First-principles data

We ran AFQMC on the volume (with the RPA's size correction) on NaBeAsO4 (space group I-4) and found that its auxiliary-field QMC bulk modulus B is 68.9 GPa, its AFQMC equilibrium volume is 12.12 Å³ per atom and its auxiliary-field quantum Monte Carlo correction to the volume is 0.7 %.